Relaxed structures from a DFT study of the aqueous cleavage of the Si-O bond of Si(C(CH3)3)(OH)2-OSiH3 (a cluster model of a low-k film or a silane's monolayer) by water (helped by H3PO4); 3 further explicit waters

They can include metastable forms and fragments. Learned potentials proposed many of the starting structures.

The reactants' complex (4 C, 25 H, 11 O, 1 P and 2 Si atoms, singlet), relaxed in B3LYP-D4 in a continuum of water:
43
pbc="F F F"
C -1.666 -3.34 -0.033
C -2.116 -1.923 0.38
C -2.868 -1.993 1.725
C -3.049 -1.34 -0.703
Si -0.612 -0.823 0.563
O 0.176 -0.759 -0.88
O -1.007 0.696 1.083
O 0.402 -1.362 1.726
Si 1.883 -1.931 2.15
O -2.416 2.353 -0.567
O 4.152 2.308 -0.977
P 2.784 1.769 -0.425
O 2.93 2.127 1.089
O 1.644 2.68 -1.002
O 2.562 0.321 -0.718
O 4.679 1.752 -3.471
O -0.331 1.624 -2.257
O 0.83 2.03 2.547
H -1.144 -3.338 -1.002
H -0.992 -3.789 0.715
H -2.546 -4.001 -0.127
H -3.753 -2.646 1.627
H -2.235 -2.407 2.526
H -3.22 -1 2.049
H -3.936 -1.986 -0.822
H -2.55 -1.274 -1.683
H -3.407 -0.332 -0.436
H 1.104 -0.383 -0.848
H -1.55 1.289 0.508
H 2.526 -2.607 0.997
H 2.74 -0.815 2.612
H 1.705 -2.903 3.255
H -2.506 3.279 -0.29
H 4.142 2.284 -4.081
H 4.34 2.085 -1.947
H 2.076 2.088 1.659
H 0.872 2.235 -1.516
H 4.452 0.831 -3.681
H -1.121 1.962 -1.777
H -0.264 0.69 -1.957
H -3.318 2.055 -0.769
H 0.495 2.922 2.727
H 0.114 1.575 2.032

The products' complex (4 C, 25 H, 11 O, 1 P and 2 Si atoms, singlet), relaxed in B3LYP-D4 in a continuum of water:
43
pbc="F F F"
C 1.175 0.149 -3.503
C 0.932 -0.794 -2.305
C 2.123 -0.698 -1.328
C 0.797 -2.247 -2.812
Si -0.65 -0.286 -1.439
O -0.696 1.289 -0.954
O -0.821 -1.247 -0.092
O -2.909 -0.352 1.532
Si -4.184 -1.323 2.005
O -1.983 -0.385 -2.402
O 1.326 0.838 3.743
P 0.415 0.577 2.516
O 0.799 -0.868 2.004
O -1.011 0.492 3.17
O 0.51 1.596 1.425
O 3.004 2.581 0.802
O -3.18 1.856 0.164
O 3.682 1.642 3.244
H 1.298 1.195 -3.182
H 2.097 -0.15 -4.031
H 0.348 0.111 -4.231
H 2.017 -1.395 -0.484
H 3.058 -0.949 -1.857
H 2.234 0.318 -0.918
H 1.723 -2.548 -3.332
H 0.633 -2.955 -1.984
H -0.035 -2.358 -3.527
H -0.218 1.479 -0.103
H -1.62 -1.067 0.458
H -3.579 -2.464 2.725
H -4.928 -1.795 0.813
H -5.1 -0.573 2.897
H -2.113 -1.186 -2.931
H -3.896 1.852 -0.489
H 4.306 0.902 3.183
H 0.301 -1.129 1.177
H -1.743 0.166 2.562
H -3.107 0.495 1.013
H 2.089 2.228 0.916
H -2.348 1.782 -0.359
H 3.371 2.091 0.05
H 3.584 1.988 2.315
H 2.299 1.145 3.549

An intermediate (4 C, 25 H, 11 O, 1 P and 2 Si atoms, singlet), relaxed in B3LYP-D4 in a continuum of water:
43
pbc="F F F"
C -1.474 -1.423 2.145
C -0.602 -1.685 0.896
C 0.851 -1.963 1.339
C -1.162 -2.947 0.206
Si -0.589 -0.175 -0.261
O 0.881 0.433 -0.772
O -2.022 0.415 -0.864
O -0.478 -1.146 -1.908
Si 0.928 -1.353 -2.834
O -2.607 -2.126 -2.948
O 1.145 1.388 2.878
P 2.316 2.204 2.393
O 1.842 3.662 1.942
O 2.729 1.474 0.995
O 3.502 2.367 3.277
O 0.61 2.84 -2.164
O -0.267 3.589 0.267
O -0.679 1.112 1.127
H -1.057 -0.644 2.797
H -1.541 -2.35 2.74
H -2.5 -1.127 1.874
H 1.298 -1.1 1.855
H 0.872 -2.817 2.038
H 1.497 -2.217 0.484
H -1.202 -3.771 0.938
H -2.185 -2.79 -0.17
H -0.536 -3.28 -0.633
H 1.495 0.821 -0.109
H -2.537 0.968 -0.259
H 2.01 -1.891 -1.992
H 1.313 -0.099 -3.509
H 0.53 -2.357 -3.848
H -3.229 -1.424 -3.199
H -3.09 -2.668 -2.303
H -1.347 -1.53 -2.29
H 1.05 3.675 1.335
H 3.492 1.874 0.545
H 0.788 1.936 -1.819
H 1.475 3.188 -2.428
H -0.933 4.294 0.265
H 0.036 3.467 -0.673
H 0.038 1.126 1.865
H -0.661 2.053 0.783
